Crystal	Space group	Method	Mean atomic volume [Å³/atom]
HfTiSi2	Cmmm	GGA-PBEsol	15.6
barium titanium oxide BaTi3O6	P4/mmm	GGA-PBE	12.2